Within r2SCAN+rVV10, atomic H adsorbed on AlN(0001), with three F for every four top Al atoms (surface coverage 1.00 /nm²) (remark: not checked against measurements; the slab has an unscreened polarization field; a bond of the surface opens) is found to have an adsorption energy (negative if bound) of -0.84 eV and an adsorption energy referenced to half a gas-phase H₂ molecule of 1.50 eV.
Within HSE06 on r2SCAN geometries, an O atom (bonded to 1 In and 3 Ga; to 1 In and 2 Ga without the defect; 2.51 Å from the defect) at interstitial H (charge -1; as H on metal; nearest metals Ga at 1.7 Å, Zn at 1.8 Å, Zn at 2.6 Å, In at 3.0 Å and Ga at 3.1 Å) in amorphous InGaZnO4 (cooled at 270 K/ps) (remark: such values missed their lab check; a learned potential made the glass; usually not the lowest form at this charge) is found to have a nuclear quadrupole coupling constant C_Q of ¹⁷O of -2.28 MHz.
Within CCSD(T)//ωB97X-D3(BJ), dissociative electron capture by gaseous Pd(OH)₂ to form the Pd(OH)⁻ anion and neutral OH (remark: not checked against measurements) is found to have a 0 K thermochemical threshold energy of 1.00 eV.
Within TASK, O vacancy close to the Al₀.₂₅Ga₀.₇₅N(0001)/Al₂O₃ interface (depth 1.7 Å in a-Al₂O₃ from interface 2 with the N face (000-1) of Al₀.₂₅Ga₀.₇₅N, site with 3 Al neighbours) (remark: one site in one model; the defect moves or rebonds away from this site; a lower structure may be missing; the same calculation in HSE06 missed its lab check) is found to have a defect transition level (+2/0) above E_V of Al₀.₂₅Ga₀.₇₅N of 2.09 eV.